{"formula": "tetragonal zircon bismuth orthovanadate", "xc": "r²SCAN", "formation energy [eV per atom]": -2.15}
{"formula": "zinc silicon nitride (11-20) surface", "sg": "R3m", "case": "d_slab = 7.6 Å", "xc": "LDA", "electron affinity [eV]": 4.36}